We ran r2SCAN+rVV10 on orthorhombic HgPaCl4 (space group Imma) and found that its number of electrons in occupied 5d states per Hg atom is 10, its mean energy of the filled mercury 5d states measured from the valence band edge is -4.73 eV, its number of electrons in occupied 6d states per Pa atom is 2.0, its number of electrons in occupied 5f states per Pa atom is 1.8, its mean energy of the filled protactinium 5f states measured from the valence band edge is -1.53 eV and its number of electrons in occupied 3p states per Cl atom is 5.2.
We ran r2SCAN on Sc2ZnIn (space group Fm-3m) and found that its Bader partial charge averaged over Sc sites is 1.39 e, its Bader partial charge averaged over Zn sites is -1.13 e and its Bader partial charge averaged over In sites is -1.64 e.
We ran r2SCAN on Li3YBi2 (space group P-3m1) and found that its ε″ (interband, 0.5 eV) is 0.12, its ε″ (interband, 0.75 eV) is 0.03, its ε″ (interband, 1 eV) is 0.44, its ε″ (interband, 1.25 eV) is 4.3, its ε″ (interband, 1.5 eV) is 11 and its ε″ (interband, 2 eV) is 16.
When triclinic Ca2MgCr2O8·2H2O (space group P-1) is calculated with r2SCAN+U, the computed E_g^dir is 0.69 eV.
When monoclinic FeMoF5 (space group C2/c) is calculated with HSE06, the computed band gap E_g is 3.69 eV.
We ran r2SCAN+rVV10 on monoclinic K2Np2HfSe6 (space group C2/m) and found that its net magnetic moment μ is 0.73 μB per atom.
We ran r2SCAN+U shifted to the HSE06 gap on monoclinic PrVO3 (space group P21/c) (remark: 4f levels left out) and found that its threshold energy for direct absorption of 1 per micrometer is 2.90 eV, its computed offset of the absorption onset above the band gap is 0.03 eV, its threshold energy for direct absorption of 10 per micrometer is 2.94 eV, its α at 589 nm (direct transitions only) is 0.00 per μm and its maximum theoretical PV efficiency for a 0.5-micrometer-thick absorber (direct absorption only) is 5.4 %.
When tetragonal Ba2O (space group P4/nmm) is calculated with r2SCAN+rVV10, the C11 is 34.3 GPa, the C12 is 30.9 GPa, the C13 is 10.9 GPa, the C33 is 20.0 GPa, the C44 is 8.7 GPa and the C66 is 15.1 GPa.
We ran r2SCAN+rVV10 on triclinic C13H10BrNO2 (space group P-1) and found that its E(VB) − E(VB−1) is 0.04 eV.
We ran r2SCAN on tetragonal ZrCrB (space group P4/nmm) and found that its L* value is 81, its a* is 3, its yellowness (b*) is 5 and its C* value in CIELAB color space is 5.
When tetragonal BaRh2GeP (space group I4mm) is calculated with r2SCAN, the nearest-neighbour bond length d(Rh–P) is 2.31 angstrom, the nearest-neighbour bond length d(Rh–Ge) is 2.46 angstrom and the nearest-neighbour bond length d(Ba–P) is 3.43 angstrom.
We ran r2SCAN on tetragonal Sc5Mg4Cu (space group P4/mmm) and found that its number of electrons in occupied 3d states per Sc atom is 2.1, its occupied Sc 3d band centre relative to E_F is -1.09 eV, its number of electrons in occupied 3d states per Cu atom is 9.7 and its occupied Cu 3d band centre relative to E_F is -3.27 eV.